Calculated properties

| crystal | space group | theory | result |
|---|---|---|---|
| Sc$_2$O$_2$S | P6$_3$/mmc | r2SCAN | elastic shear modulus 75 GPa; modulus of elasticity 193 GPa |
| RbPt$_2$Sb$_2$ | I4/mmm | r²SCAN+rVV10 | calculated band gap 0.00 eV |